Computed values

## the reaction CH3CH2I* → CH2CH2I* + H* on Ir(111) precovered with 1.9 (Cp) per nm², 1.61 nm² cell
harmonic transition-state theory on r2SCAN+rVV10//rev-vdW-DF2 results
remark: the same calculation in rev-vdW-DF2 missed its lab check on clean surfaces' barriers; the layer has a lower arrangement that the search missed; any barrier to entering the layer is left out; further bonds break past the saddle
log10(reaction probability per collision from the gas) at 300 °C, site blocking by the layer ignored: 0.0